Simulation summary

Compound & Symmetry & System & Theory & Remark & Mean distance from B to 3 N neighbours (for the defect's B) [Å] \\
\hline
wurtzite AlN & P63mc & B on Al's site next to Zr on Al's site, charge +1, C1 symmetry & PBEsol at r2SCAN's lattice & the structure may be metastable in r2SCAN; the defect has a further local mode, which wasn't calculated & 1.646 \\